Simulation summary

At the DFT-r2SCAN level, the point defect As_Si (site 2 of 2) in AgCa2Si3 [Fmmm, No. 69] (1/12 substitution) shows an energy of substitution of -0.30 eV.
According to DFT-r2SCAN, a (110) slab of AgRhTi4 [P4/mmm, No. 123] (slab thickness = 8.5 Å) has a density of states N(E) averaged over approximately EF ± 0.2 eV of 1.103 states/eV per atom.